{"compound": "F2Mg", "space_group": "Imma", "system": "neutral F_i, 24-atom cell, F-rich", "method": "LDA", "remark": "doubtful: it includes the strain energy of another functional's geometry", "defect formation energy [eV]": 0.25}
{"compound": "zinc-blende GaP", "space_group": "F-43m", "system": "neutral P vacancy, 32-atom cell, P-rich", "method": "PBE+D3(BJ)", "defect formation energy [eV]": 3.60}
{"compound": "LaYO3", "space_group": "C2/m", "system": "neutral Y-on-La antisite, 30-atom cell, from the pure elements", "method": "PBEsol", "defect formation energy [eV]": -0.41}
{"compound": "N2NbTi", "space_group": "I41/amd", "system": "neutral Nb_Ti, 32-atom cell, from the pure elements", "method": "WC", "remark": "doubtful: it includes the strain energy of another functional's geometry", "defect formation energy [eV]": 1.56}
{"compound": "HfSi2Ta", "space_group": "R-3m", "system": "neutral Si_i, 28-atom cell, from the pure elements", "method": "PBEsol", "defect formation energy [eV]": 0.79}
{"compound": "ordered In0.75Ga0.25N", "space_group": "P3m1", "system": "neutral Vac_In (site 1 of 3), 32-atom cell, from the pure elements", "method": "PET-OMat-S+D3(BJ) (machine-learned potential)", "defect formation energy [eV]": 6.25}
{"compound": "Ge8S2Se3Te3", "space_group": "Pm", "system": "neutral Te interstitial, 32-atom cell, from the pure elements", "method": "PET-OMAD-S (machine-learned potential)", "remark": "doubtful: it includes the strain energy of another functional's geometry", "defect formation energy [eV]": 1.02}
{"compound": "gamma-Nb5Si3", "system": "neutral Vac_Nb (8-fold site), 32-atom cell, Nb-rich", "method": "PET-OMAD-S (machine-learned potential)", "defect formation energy [eV]": 2.16}